Computed values

[PBE] PbSi3C3Sn (Pm): mean distance from Pb to its 3 nearest neighbours = 3.013 Å
[PBE] O5Pb2S (C2/m): mean distance from Pb to its 3 nearest neighbours = 2.416 Å